Computed values

AgGaP2Se6 [P-31c, #163] by HSE06+D3 -> theoretical smallest direct gap 1.560 eV; vs expt.: AgGaP2Se6 (α, orthorhombic, Pbca): band gap = 2.6 eV
SrPtPoO6 [P312, #149], (11-20)-oriented surface, 8.1 Å thick by r2SCAN+D3(BJ) -> theoretical smallest direct gap 0.312 eV
alpha-cristobalite GeO2 by HSE -> theoretical smallest direct gap 5.402 eV; vs expt.: GeO2 (rutile, P42/mnm): optical gap = 5.35 eV (direct-allowed transition)
Cs2Tl3Cl5 [C2/m, #12], (100)-oriented surface, 6.7 Å thick by LDA -> theoretical smallest direct gap 3.122 eV
IrSbS [Pca21, #29], (010)-oriented surface, 6.0 Å thick by HSE -> theoretical smallest direct gap 0.843 eV
In4AlPSb4 [Imm2], (100) surface, 6.7 Å film by HISS -> theoretical smallest direct gap 1.141 eV
Ba2Se3 [Cmc21, #36], (010)-oriented surface, 13.2 Å thick by GGA-PBEsol -> theoretical smallest direct gap 1.512 eV
Na2Ta2SeS3 [P3m1, #156], (11-20)-oriented surface, 5.1 Å thick by HISS (remark: doubtful: the run may have ended in a false, metastable or unconverged electronic or spin state) -> theoretical smallest direct gap 0.654 eV